hybrid DFT (HSE06) predicts that a manganese-for-gallium substitution in wurtzite GaN (P6$_3$mc, #186) (charge 0, spin 2, about C3v symmetry, nucleus: Ga with 4 N at 1.95 to 1.96 Å, 3.17 Å from the atom with the most spin, mean of 3 alike) (remark: the isotropic part lacks core polarization) has a ⁶⁹Ga A-tensor eigenvalue of least magnitude of 5.96 MHz, a ⁶⁹Ga principal hyperfine coupling constant (second largest in magnitude) of 5.99 MHz and a largest-magnitude principal value of the ⁶⁹Ga hyperfine tensor of 7.65 MHz.
DFT (r2SCAN) predicts that Zn segregated at the Σ7 (321)[-111] symmetric tilt grain boundary in fcc Cu (A = 0.96 nm² per solute) (remark: not checked against measurements) has a solute segregation energy at the fracture surface, lowest-energy site of both surfaces, relative to a substitutional site in bulk Cu (negative means attraction to the surface) of -0.33 eV.
DFT (r2SCAN) gives polar orthorhombic (Pca21) ZrO2 with Lu on 6.25% of the cation sites and Ta on 6.25% of the cation sites (stress-free, one quasi-random Zr28Lu2Ta2O64 cell, single domain, axis 1 the long one and 3 along the polarization as counted from fluorite) (remark: not checked against measurements) a stiffness coefficient C11 of 345 GPa, a stiffness coefficient C22 of 383 GPa, a stiffness coefficient C33 of 375 GPa, a stiffness coefficient C23 of 125 GPa, a stiffness coefficient C13 of 101 GPa and a stiffness coefficient C12 of 132 GPa.
scalar-relativistic MP2 predicts that the strontium–yttrium neutral-atom pair in isolation (vs. E$_{cm}$, classical scattering on the repulsive part of V(r), lowest state found) (remark: not checked against measurements; less sure, as one determinant describes the pair poorly) has a momentum-transfer cross section at 100 eV of 5.18 Å², a momentum-transfer cross section at 300 eV of 3.14 Å² and a momentum-transfer cross section at 1000 eV of 1.62 Å².
DD-r²SCAN gives an aluminum-for-indium substitution in bixbyite In$_2$O$_3$ (In site with 6 O ligands, mean bond length 2.19 Å, net spin moment 1 μB when the charge is +1 and 0 μB when it is 0, metastable geometry at charge 0) (remark: such values missed their lab check) a vertical emission energy for radiative capture of an electron by the defect in charge state +1 of 0.92 eV.
harmonic transition-state theory on RPBE//rev-vdW-DF2 gives Mo(C$_2$H$_4$)I$_3$(ads) → MoI$_3$(ads) + C$_2$H$_4$(ads) on Mo(110) (remark: a bond is so stretched that an adsorbate may be little more than its pieces; the barrier may be far too high, as the path may not begin at the reactant's lowest pose; only an estimate, as no saddle converged) a 300 °C reverse rate constant per site at unit coverages, log10(k/s⁻¹) of 4.8.
PBE0-D3(BJ) predicts that the gas-phase reaction GaCl3(PMe3) → GaCl3 + PMe3 (remark: this method missed its lab check) has a bond dissociation enthalpy (BDE) at 298 K of 156.8 kJ mol⁻¹ and a reaction entropy at 298 K and 1 bar of 156 J/(mol K).
DFT (PBEsol) gives the 180° domain wall on (10-10) in wurtzite AlP (the zigzag inversion boundary IDB*, at -3% biaxial strain across the polar axis) (remark: not checked against measurements) a domain wall energy per unit area of 237.2 mJ/m², an activation energy per unit area for moving the entire domain wall one step of 501.6 mJ/m² and a difference in polarization between the domains on either side of the wall of 197.8 μC cm⁻².
hybrid DFT (HSE06) gives a lanthanum-for-hafnium substitution in m-HfO$_2$ (μ$_{tot}$(q = 0) = 1 μB, μ$_{tot}$(q = -1) = 0 μB) (remark: the host also self-traps holes; from an extrapolated curve; such barriers missed their lab check, and real ones can be far lower) a height of the crossing point above the initial-state minimum in the configuration coordinate diagram, hole capture at q = -1 of 0.03 eV and a Marcus activation energy for hole capture by the defect in charge state -1 of 0.06 eV.
B3LYP-D4/C-PCM gives Si–C bond cleavage by aqueous OH⁻ in the low-k organosilicate cluster model SiF$_3$-CH$_3$ (1 M etchant, 6 more waters treated explicitly, associative channel) (remark: this method missed its lab check) a Gibbs energy change at 25 °C on going from the structure at the foot of the ωB97M-V barrier to the one at its top of 157.8 kJ mol⁻¹.
DFT (r2SCAN) predicts that the extrinsic SF on (0001) in GaP (P6$_3$mc, #186) has a dilatation normal to the fault plane of -0.05 Å and a −eΔφ across the fault, going toward the cation face (φ = electrostatic potential) of 0.011 eV.
rev-vdW-DF2//r²SCAN+rVV10 gives the reaction [C6H6N]* + Ru(tmm)(CO)3 → [C6H6N]Ru(tmm)(CO)2* + CO (Ru(tmm)(CO)3 = tricarbonyl(trimethylenemethane)ruthenium) at a full inhibitor layer of aniline (bound by aniline + OH* → C6H6N* + H2O; 2.7 per nm²) on a-TiO$_2$ slab with 4.1 surface OH per nm² (lateral cell area: 1.46 nm²) (remark: not checked against measurements; one patch of a glass that a learned potential made) a reaction energy to the adsorbed products, relative to the separated reactants of 0.12 eV.